DFT results

r2SCAN + T-matrix and Boltzmann transport predicts that the Ni_Si defect in 4H-carborundum (4H polytype, hexagonal silicon site, q = -1, 3 unpaired spins, without phonon-carrier scattering, defect density 1e20 cm⁻³, orientation-averaged) (remark: this method missed its lab check on dopants that give free carriers; the defect's scattering is probably a little low; leaves out scattering by the defect's spin or reorientation) has a lattice thermal conductivity at 200 K of 398 W/(m K), a lattice thermal conductivity at 400 K of 155 W/(m K) and a lattice thermal conductivity at 600 K of 103 W/(m K).